PbTi8Si3N4 (#166) by HISS (remark: doubtful: the cell and its end members may not have kept one structure) → energy of mixing ΔE_mix (reference states: Ti2PbN and Ti2SiN, both in space group R-3m) 39.65 meV atom⁻¹
In2TeS4 (#87), (100)-oriented surface, t_film = 14.5 Å by HISS+SOC → calculated minimum direct band gap 2.866 eV